{"compound": "Ca2IrSb2", "space_group": "C2/m", "method": "r2SCAN+rVV10", "imaginary part of the dielectric constant due to interband transitions at 0.5 eV": 30, "imaginary part of the dielectric constant due to interband transitions at 0.75 eV": 21, "imaginary part of the dielectric constant due to interband transitions at 1 eV": 20, "imaginary part of the dielectric constant due to interband transitions at 1.25 eV": 14, "imaginary part of the dielectric constant due to interband transitions at 1.5 eV": 12, "imaginary part of the dielectric constant due to interband transitions at 2 eV": 10}
{"compound": "NbNiIrGa", "space_group": "I-4m2", "method": "DFT-r2SCAN", "imaginary part of the dielectric constant due to interband transitions at 3 eV": 22, "imaginary part of the dielectric constant due to interband transitions at 5 eV": 12}
{"compound": "SrAu2Sn2", "space_group": "I4/mmm", "method": "DFT-r2SCAN", "imaginary part of the dielectric constant due to interband transitions at 3 eV": 14, "imaginary part of the dielectric constant due to interband transitions at 5 eV": 5.5}
{"compound": "BaSr2BiN", "space_group": "P4/mmm", "method": "r2SCAN+rVV10", "imaginary part of the dielectric constant due to interband transitions at 3 eV": 8.4, "imaginary part of the dielectric constant due to interband transitions at 5 eV": 5.0}